Simulation summary

crystal & symmetry & theory & result \\
\hline
Hf$_{2}$Se$_{3}$ & R$\bar{3}$ & r²SCAN & C$_{15}$ -5.3 GPa \\
Tb$_{3}$InS$_{6}$ & Pnnm & r²SCAN & C$_{44}$ 43.0 GPa; C$_{55}$ 41.7 GPa; C$_{66}$ 39.6 GPa \\